[PBEsol ΔSCF on r2SCAN+rVV10 geometries] Ir(111) slab with a p(2×2) array of O adatoms in threefold fcc positions (¼ monolayer), surface Ir atom (bonded to 9 Ir, and to Al of the adsorbate; 1.2 Å below the adsorbate-free surface's top heavy atom) beside reacted AlMe2(OiPr) (split into C4H10AlO (on Ir and O) and CH3 (on O)), adsorbate coverage of 0.98 per nm² (remark: its lab check passed, but had no case like this; other products may be lower): Fermi-referenced Ir 4f7/2 XPS binding energy calibrated to a single measured peak = 60.12 eV, Ir 4f7/2 binding energy shift relative to the substrate peak = -0.69 eV
[r2SCAN + T-matrix and Boltzmann transport] boron nitride (BN) (F-43m), Ti(B), 1E20 defects/cc, defect charge +1, free-carrier scattering off (remark: this method missed its lab check on dopants that give free carriers): κL (300 K, defect mass perturbation only) = 397 W/(m·K)
[rev-vdW-DF2] atomic Al adsorbed on Al/Sc-terminated Al3Sc(111) precovered with 13.8 Al per nm², periodic surface cell of 1.16 square nanometres: net atoms-in-molecules (AIM) charge of the adsorbate = 0.22 e, ΔΦ (after minus before adsorption) = 0.03 eV, highest unscaled harmonic adsorbate frequency ω_max = 214 cm⁻¹
[GGA-PBEsol] single Mo adatom on a single pseudomorphic layer of Co on Ru(0001) (remark: the adatom is metastable, as it's lower once it enters or rearranges the surface; it's partly embedded in the top layer; the added element's arrangement is assumed): place-exchange energy with a surface atom = -0.390 eV
[r2SCAN + Boltzmann transport with a constant mean free path] ReAl12 (Im-3), r2SCAN structure (remark: this method missed its lab check): ordinary RH at 295 K (low-field limit, negative if electron-like) = 9.25 ×10⁻¹⁰ m³/C
[HSE06 + transition-state theory with a kT/h prefactor] near-interface Si dangling bond backed by three N, Si3N4 on the polar faces of Al0.25Ga0.75N, 5.1 Å into the amorphous Si3N4 from interface 2, the N face, (000-1), of Al0.25Ga0.75N against Si3N4, total charge +1, reaction: Si-H + H on an anion → bare Si + H2 (remark: one path at one site in one model; the H2 is bound to the site; the reactants have a lower arrangement; not checked against measurements): base-10 logarithm of the zero-point-corrected forward rate in s⁻¹ at 125 °C = -9.0, base-10 logarithm of the zero-point-corrected forward rate in s⁻¹ at 400 °C = 0.2
[RPBE//rev-vdW-DF2] the reaction Ir(CH2CHCH2)2* → Ir(CH2CHCH2)* + CH2CHCH2* on Al/Ir-terminated IrAl(110) (remark: a bond is so stretched that an adsorbate may be little more than its pieces; no saddle, and the path may rise further): activation energy along the proposed path, from the adsorbed reactant = 0.38 eV
[scalar-relativistic r2SCAN] isolated neutral Mg–Ga atom pair, lowest-energy spin-unrestricted solution found: expectation value of the S² operator with the atoms 1.8 Å apart = 3.76, expectation value of the S² operator with the atoms 2 Å apart = 0.79, expectation value of the S² operator with the atoms 2.2 Å apart = 0.78, expectation value of the S² operator with the atoms 2.4 Å apart = 0.77, expectation value of the S² operator with the atoms 2.6 Å apart = 0.77